First-principles data

Formula  Space group  System  Functional  Remark  Result
Y3NbO7  P-1, no. 2  n-type carriers  r2SCAN + spin-orbit coupling  -  thermoelectric power (TEP) at 600 K with doping of 1e+18 per cubic centimetre -720 μV K⁻¹; thermoelectric power (TEP) at 600 K with doping of 1e+19 per cubic centimetre -522 μV K⁻¹; thermoelectric power (TEP) at 600 K with doping of 1e+20 per cubic centimetre -324 μV K⁻¹; thermoelectric power (TEP) at 600 K with doping of 1e+21 per cubic centimetre -139 μV K⁻¹
Ca2BeSi2O7  P-421m, no. 113  -  r²SCAN  signs depend on the cell's orientation  electro-optical coefficient r41 0.06 pm/V; electro-optical coefficient r63 0.01 pm/V
NdSBr  P21/c, no. 14  at a temperature of 600 K  r2SCAN+rVV10  -  phonon frequency below which 50% of the heat is carried 41 cm-1; phonon frequency below which 90% of the heat is carried 244 cm-1
Sr5In2P6  Pbam  -  r2SCAN and r2SCAN+rVV10  -  high-frequency dielectric constant ε∞ 8.62; ionic part of the relative permittivity 7.41; refractive index n 2.94; birefringence δ 0.149; optical reflectivity at photon energies below Eg 0.242; electronic dipole polarizability 58.4 Å³ per formula unit